Calculations on rhombohedral AlSc₂YN₄ (R3̄m) (6 GPa) with HSE06 yield a theoretical energy band gap of 1.08 eV.
Calculations on hexagonal In₂Sb (P6₃/mmc) (at the lattice parameters of In₂Bi) with r2SCAN+SOC yield a theoretical energy band gap of 0.00 eV.
Calculations on trigonal Al₂GaP₂As (P3m1) with ωB97X yield a theoretical energy band gap of 6.61 eV.
With HSE06+D3, we obtain for NO2 (Im-3) (at 3 GPa) a theoretical energy band gap of 4.49 eV.
Calculations on rhombohedral Zn₃Cd₄S₅Te₂ (R3m) with vdW-DF3-opt2 yield a theoretical energy band gap of 0.00 eV.
In experiments on PtMo3 (phase not stated), the band gap is 0 eV (a metal, no gap). With r2SCAN, we obtain for monoclinic PtMo₃ (P2/m) a theoretical energy band gap of 0.00 eV.
With HISS, we obtain for tetragonal NbTi (I4/mmm) a theoretical energy band gap of 0.00 eV.
Calculations on tetragonal RuFeCaGe₂ (I4̄m2) with optB86b-vdW yield a theoretical energy band gap of 0.00 eV.
Calculations on orthorhombic MgCaSeS (Amm2) with HSE06 yield a theoretical energy band gap of 3.56 eV.
With r2SCANh, we obtain for monoclinic SrH₂PbO₂BrCl (Cm) (+2% uniaxial strain parallel to [100]) a theoretical energy band gap of 4.38 eV.
When VYO4 (I41/amd) is measured, the optical gap is 4.0 eV (approximate absorption edge). With HSE06, we obtain for wakefieldite (VYO₄) a theoretical energy band gap of 4.44 eV.
Experimentally, unstrained MgBi2O6 (P42/mnm) has an optical gap of 1.8 eV (diffuse reflectance). With CAM-B3LYP, we obtain for MgBi2O6 (P42/mnm) (-1% biaxial strain in the (001) plane) a theoretical energy band gap of 4.03 eV.
Experimentally, NbLiO3 (R3c) has a band gap of 4.2 eV (trigonal, single crystal). Calculations on ferroelectric NbLiO₃ with HSE06 yield a theoretical energy band gap of 5.03 eV.
With HSE06, we obtain for Au3VS2Te2 (Cmm2) a theoretical energy band gap of 0.94 eV.
Calculations on triclinic ordered SrAs₀.₂₅P₂.₇₅ (P1) with HSE06 yield a theoretical energy band gap of 2.07 eV.
With r2SCAN, we obtain for Cs2PuBr6 (P-3m1) a theoretical energy band gap of 0.71 eV.
With vdW-DF-cx, we obtain for monoclinic Hf₃SrBaS₈ (Cm) a theoretical energy band gap of 1.67 eV.
With HISS, we obtain for Pt2Co3 (R-3m) a theoretical energy band gap of 0.00 eV.
With revPBE0, we obtain for rhombohedral SrB₂PtO₆ (R3̄) (6 GPa) a theoretical energy band gap of 4.90 eV.
Calculations on cubic InIrNbLi (F4̄3m) with SCAN yield a theoretical energy band gap of 0.83 eV.
With r2SCAN, we obtain for orthorhombic CrTi₂ (Cmcm) (8 GPa) a theoretical energy band gap of 0.00 eV.
Calculations on monoclinic AuCs₄HCl₂ (P2/m) with DD-RSH-CAM yield a theoretical energy band gap of 4.92 eV.
Calculations on Rh2Ni3 (Immm) (-1% biaxial strain in the (100) plane) with HSE06 yield a theoretical energy band gap of 0.00 eV.
With PBEsol, we obtain for monoclinic Ga₂Ag₂GeO₆ (C2/m) a theoretical energy band gap of 0.93 eV.